With rev-vdW-DF2, we obtain for AlH3(N(CH3)3) adsorbed on Al/Rh-terminated RhAl(110) precovered with 5.9 Cl per nm² (supercell area of 1.01 nm²) (remark: the layer rearranges into a higher form than its reference, and a lower one may exist) a net adsorbate charge (Bader partitioning of the electron density) of 0.62 e, a work function change upon adsorption, ΔΦ of -1.63 eV and a highest harmonic vibrational frequency of the adsorbate of 3049 cm^-1.

Calculations on SiH3CH3 on Si-terminated C54 TiSi2(111) with 15.4 preadsorbed F atoms per nm² (supercell area of 1.36 nm²) with rev-vdW-DF2 (remark: the surface itself rearranges; the layer rearranges into a lower form than its reference; the layer has a lower arrangement that the search missed; may include a further rebuilding of the surface) yield a net adsorbate charge (Bader partitioning of the electron density) of 0.03 e, a work function change upon adsorption, ΔΦ of -0.02 eV and a highest harmonic vibrational frequency of the adsorbate of 3040 cm^-1.

Calculations on RhCl(PF3)2 on Rh(211) with 5.6 preadsorbed Al atoms per nm² (supercell area of 1.78 nm²) with rev-vdW-DF2 (remark: an adsorbed state may be short-lived; it may split as it lands) yield a net adsorbate charge (Bader partitioning of the electron density) of -1.23 e, a work function change upon adsorption, ΔΦ of 0.23 eV and a highest harmonic vibrational frequency of the adsorbate of 832 cm^-1.

Calculations on atomic Ni adsorbed on Ni/Si-terminated NiSi(111) precovered with 10.4 O per nm² (supercell area of 1.16 nm²) with rev-vdW-DF2 (remark: the surface itself rearranges; the layer rearranges into a lower form than its reference; an adsorbed atom has sunk below the surface; the layer has a lower arrangement that the search missed; the search may have missed a lower arrangement of the layer; may include a further rebuilding of the surface) yield a net adsorbate charge (Bader partitioning of the electron density) of -0.33 e, a work function change upon adsorption, ΔΦ of 0.01 eV and a highest harmonic vibrational frequency of the adsorbate of 232 cm^-1.

With rev-vdW-DF2, we obtain for atomic Cl adsorbed on Si-terminated Mo3Si(110) precovered with 14.8 N per nm² (1.35 nm² cell) (remark: the surface itself rearranges; the layer rearranges into a lower form than its reference; the layer has a lower arrangement that the search missed; may include a further rebuilding of the surface) a net adsorbate charge (Bader partitioning of the electron density) of -0.72 e, a work function change upon adsorption, ΔΦ of 0.11 eV and a highest harmonic vibrational frequency of the adsorbate of 316 cm^-1.

With rev-vdW-DF2, we obtain for Ru(CH2C(CH)CH2)(CO)3* on Al–Ru-terminated RuAl(110) (remark: a ligand is bound by another atom than usual) a net adsorbate charge (Bader partitioning of the electron density) of -2.67 e, an adsorption-induced work function shift Δφ for a surface area of 1.77 nm² per adsorbate of 0.04 eV and a highest harmonic vibrational frequency of the adsorbate of 3091 cm^-1.

Calculations on Al(CH3)2 adsorbed on Al-terminated Al3Ti(110) precovered with 6.4 I per nm² (1.4 nm² cell) with rev-vdW-DF2 (remark: an adsorbed state may be short-lived; the layer has a lower arrangement that the search missed) yield a net adsorbate charge (Bader partitioning of the electron density) of 0.74 e, a work function change upon adsorption, ΔΦ of -0.16 eV and a highest harmonic vibrational frequency of the adsorbate of 3027 cm^-1.

Calculations on HF adsorbed on Ru/Si-terminated CsCl-type RuSi(110) precovered with 14.4 F per nm² (0.97 nm² cell) with rev-vdW-DF2 (remark: the surface itself rearranges; the layer rearranges into a lower form than its reference; an adsorbed state may be short-lived; the layer has a lower arrangement that the search missed; the search may have missed a lower arrangement of the layer; may include a further rebuilding of the surface; the layer is metastable) yield a net adsorbate charge (Bader partitioning of the electron density) of 0.03 e, a work function change upon adsorption, ΔΦ of -0.15 eV and a highest harmonic vibrational frequency of the adsorbate of 3279 cm^-1.

Calculations on NH2 on Ru(0001) with 1.3 hfac nm⁻² preadsorbed (1.59 nm² cell, hfac: hexafluoroacetylacetonate) with rev-vdW-DF2 yield a net adsorbate charge (Bader partitioning of the electron density) of -0.29 e, a work function change upon adsorption, ΔΦ of -0.22 eV and a highest harmonic vibrational frequency of the adsorbate of 3403 cm^-1.

With rev-vdW-DF2, we obtain for WO2Cl2 on Si-terminated tetragonal WSi2(112) at an initial Si adatom coverage of 14.5 × 10¹⁴ cm⁻² (supercell area of 1.24 nm²) (remark: the surface itself rearranges; the search may have missed a lower arrangement of the layer) a net adsorbate charge (Bader partitioning of the electron density) of -0.88 e, a work function change upon adsorption, ΔΦ of 0.47 eV and a highest harmonic vibrational frequency of the adsorbate of 991 cm^-1.

With r²SCAN+rVV10, we obtain for tris(dimethylamino)silane (TDMAS) adsorbed on the bare Cu(100) surface (molecularly adsorbed at 0.99 per nm²) a Bader net charge on the adsorbed molecule or its fragments of 0.01 e and an adsorption-induced work function change of -1.83 eV.

Calculations on HCOO adsorbed on the Mo(321) surface with 1.8 preadsorbed acetylacetonate ligands per nm² (1.67 nm² cell, acac: acetylacetonate) with rev-vdW-DF2 (remark: the layer has a lower arrangement that the search missed) yield a net adsorbate charge (Bader partitioning of the electron density) of -1.37 e, a work function change upon adsorption, ΔΦ of 0.03 eV and a highest harmonic vibrational frequency of the adsorbate of 2978 cm^-1.

Calculations on 2,4-pentanedione (enol tautomer) on bare Ag(111) (molecularly adsorbed at 0.87 per nm²) with r²SCAN+rVV10 yield a Bader net charge on the adsorbed molecule or its fragments of -0.05 e and an adsorption-induced work function change of -0.76 eV.

With rev-vdW-DF2, we obtain for I on TaSi2(10-12), Si-terminated and precovered with 15.7 Si adatoms/nm² (supercell area of 1.53 nm²) (remark: the surface itself rearranges; the layer rearranges into a lower form than its reference; the layer is metastable) a net adsorbate charge (Bader partitioning of the electron density) of -0.45 e, a work function change upon adsorption, ΔΦ of -0.01 eV and a highest harmonic vibrational frequency of the adsorbate of 133 cm^-1.

Calculations on monatomic hydrogen adsorbed on the (211) facet of Ir after adsorption of ethyl-Cp groups to an areal density of 1.6 nm⁻² (supercell area of 1.82 nm²) with rev-vdW-DF2 yield a net adsorbate charge (Bader partitioning of the electron density) of -0.18 e, a work function change upon adsorption, ΔΦ of 0.01 eV and a highest harmonic vibrational frequency of the adsorbate of 1378 cm^-1.

Calculations on Cu(CF3C(O)CC(CF3)O)(vtms) adsorbed on Al/Cu-terminated η2-CuAl(001) (axes b < c < a) (vtms: vinyltrimethylsilane, SiC5H12) with rev-vdW-DF2 yield a net adsorbate charge (Bader partitioning of the electron density) of -2.86 e, an adsorption-induced work function shift Δφ for a surface area of 1.48 nm² per adsorbate of 0.53 eV and a highest harmonic vibrational frequency of the adsorbate of 3032 cm^-1.